Simulation summary

We ran r²SCAN on Rb5Ge2H4 [P-1] and found that its formation energy from the elements is -0.12 eV per atom.